DFT results

the gas-phase dissociation YCl3(NMe3)⁻ → YCl2(NMe3) + Cl⁻ was studied in ωB97M-V//ωB97X-D3(BJ) (remark: not checked against measurements), where its reaction energy for dissociation at 0 K equals 2.47 eV. An F atom (bonded to Mg of the surface; one of 2 alike) of reacted NF3 (split into FN (on Mg and O) and 2 × F (on Mg)) on bare MgO (100) substrate (at a coverage of 0.71/nm²) was studied in r2SCAN ΔSCF on r2SCAN+rVV10 geometries (remark: not checked against measurements; other products may be lower; less sure, as electrons probably drifted into a level that the hole pulls down), where its ΔBE(F 1s) vs. F bonded to N in NF3(g) equals -7.93 eV and its electronic relaxation part of the fluorine 1s XPS shift, referenced to F attached to N in NF3 vapour equals -2.22 eV. Within HSE06-D3(BJ)//r2SCAN+rVV10, the reaction S (adatom) + Si (top layer) → S (top layer) + Si (adatom) (an adatom's exchange into the top layer) on 2×1-reconstructed clean Si(001) surface at −1.5% biaxial in-plane strain (in-plane supercell area 2.29 nm²) (remark: not checked against measurements; a bare dimer is flat rather than buckled in some state) is found to have an E_a, largest rise from a local minimum to a saddle point of 1.65 eV and an E_a,rev (largest minimum-to-saddle rise) of 0.64 eV. Within optB88-vdW//rev-vdW-DF2, CH3CH(CH3)OH(ads) → CH3C(CH3)OH(ads) + H(ads) on Ir(111) at a Cl precoverage of 7.8 nm⁻² (slab cell with a surface area of 1.03 nm²) (remark: the same calculation in rev-vdW-DF2 missed its lab check on clean surfaces' barriers; the layer rearranges into a higher form than its reference, and a lower one may exist; the barrier may be too high, as the path starts above the reactants' lowest state; the search may have missed a lower arrangement of the layer; the barrier may be too low, as DFT didn't follow the whole path) is found to have a barrier height from the adsorbed reactant to the transition state of 0.74 eV. a V_O–F complex near the Si(001)/Si4O5N2 interface (distance from interface 2 into the Si: 0.6 Å) was studied in r²SCAN (remark: one site in one model; a nearby site is lower; a lower state of another sort isn't counted; not checked against measurements), where its E_bind of F (isolated-atom reference, positive = stable against loss of the atom), same charge 0 with and without the atom equals 4.50 eV, its binding energy relative to an isolated F atom with the Fermi level at the Si valence band maximum (positive = bound) equals 4.73 eV, its binding energy E_b with respect to a free F atom (E_F at Si mid-gap, E_b > 0 if bound) equals 4.50 eV and its E_bind (isolated F atom reference, E_F = E_CBM(Si), > 0 if bound) equals 4.59 eV. The reaction Hf(CH3)4* → Hf vacancy + Hf(CH3)4(g) at a top Hf atom (originally bonded to 6 F) on HfF4(-111) (1.78 nm² cell) was studied in ωB97M-V//r2SCAN+rVV10 (remark: not checked against measurements), where its etch product desorption energy equals 1.56 eV. A Si–O defect pair (Si_{C}–O_{i}) in 4H-SiC (space group P6_3mc, #186) (4H polytype, charge +1, spin 1/2, on the quasi-cubic site of C, about C1 symmetry, nucleus: Si with 1 O at 1.65 Å and 3 C at 1.85 to 1.86 Å, 2.79 Å from the atom with the most spin) was studied in HSE (remark: this charge is never the stable one; the isotropic part lacks core polarization), where its smallest-magnitude principal value of the ²⁹Si hyperfine tensor equals -41.1 MHz, its intermediate-magnitude principal value of the ²⁹Si hyperfine tensor equals -42.0 MHz and its ²⁹Si principal hyperfine coupling constant of largest magnitude equals -58.1 MHz. Within r2SCAN+rVV10 on rescaled r2SCAN geometries, the N interstitial (N_{i}) in Au (space group Fm-3m, #225) (energetically favored site, nitrogen surrounded by 4 Au, supplied by NH3 decomposition giving off H2) (remark: the same calculation in r2SCAN missed its lab check on heats of solution) is found to have a solution energy E_sol excluding zero-point energy of 4.78 eV and a solution energy including r2SCAN zero-point energy of 4.35 eV. Within ωB97X-D3(BJ), the reactant complex of the gas-phase ligand exchange TiH2F2 + BH3 → TiH3F + BH2F (singlet) is found to have a Ti–F distance (bond broken in the reaction) of 1.75 angstrom, a Mayer bond index of the Ti-F bond that the reaction cleaves of 0.99, a B–H distance (bond broken in the reaction) of 1.25 angstrom, a Mayer bond index of the B-H bond that the reaction cleaves of 0.73, a titanium–hydrogen distance for the bond that the reaction forms of 1.99 angstrom and a Mayer bond order of the Ti–H bond formed in the reaction of 0.24. the reaction W(C6H6)2* → W(cyclo[CCHCHCHCHCH])(C6H6)* + H* on W(110) was studied in r2SCAN+rVV10//rev-vdW-DF2 (remark: the same calculation in rev-vdW-DF2 missed its lab check), where its barrier height from the adsorbed reactant to the transition state equals 0.58 eV and its E_TS − E(gas-phase reactant) equals -1.62 eV. Within PBEsol on r2SCAN geometries, vacancy-assisted Sc migration in AuAl2 (space group Fm-3m, #225) (substituting for Al, as a complex with a vacant Al site) (remark: the same calculation in r2SCAN missed its lab check) is found to have a Q at fixed vacancy concentration of 0.84 eV. A Zn–H defect pair (Zn_{Ga}–H_{i}) in GaP (charge -1, spin 1/2, about Cs symmetry, nucleus: P with 4 Ga at 2.36 to 2.38 Å, 2.38 Å from the atom with the most spin, mean of 2 alike) was studied in r2SCAN on HSE06 geometries (remark: this charge is never the stable one), where its Voronoi atomic spin population ρ equals 0.036 electrons. One impact of a neutral 5 eV Cl atom on initially clean buckled-dimer Si(100)-p(2×2) with 13.5 F atoms added per nm² (normal incidence (θ = 0°), target point 0.1 Å from the highest Si atom, passing 1.30 Å from F 0.8 Å above the top and 1.50 Å from F 0.6 Å above the top, slab held at 0 K, depth below the uppermost host atom (negative values above it)) was studied in r2SCAN molecular dynamics (remark: one trajectory, not a mean), where its projectile KE after 116.3 fs equals 0.40 eV, its projectile KE after 158.7 fs equals 0.23 eV, its projectile KE after 201.5 fs equals 0.34 eV and its projectile KE after 242.1 fs equals 0.34 eV. Within DD-RSH-CAM, a Ge-on-Al substitution (GeAl) in ordered In0.25Al0.75As (space group P-43m, #215) (ordered phase of the alloy) (remark: this method missed its lab check) is found to have a (+/0) defect level above the top of the valence band of 1.78 eV, a (+/0) defect level below the bottom of the conduction band of 0.48 eV, a (0/-) defect level above the top of the valence band of 2.09 eV and a (0/-) defect level below the bottom of the conduction band of 0.16 eV. The substitutional Cl-Cl pair on Mo sites in Mo (space group Im-3m, #229) (108-site supercell, 2.59 Å apart on lattice sites 2.73 Å apart, no shared host neighbours) was studied in PBEsol on rescaled r2SCAN geometries (remark: the same calculation in r2SCAN missed its lab check on indium's pairs in Cu and Ag), where its binding energy (positive for attraction) equals 0.748 eV. Within ωB97M-V/SMD//B3LYP-D4, the 1st TS for Si-O cleavage with HF2⁻(aq) as the etching species and the Si(OH)3-OSiH3 cluster standing in for SiO2 (6 further explicit waters, etchant at 1 mol/L, associative path; at this point: Si-F forms) is found to have a bond order (Wiberg) of the Si–O linkage to the departing fragment of 0.63, an IAO atomic charge at the Si centre of 1.90 e, a leaving O atom charge (IAO) of -1.04 e and a Wiberg bond order (WBO) of the forming silicon–fluorine bond of 0.22.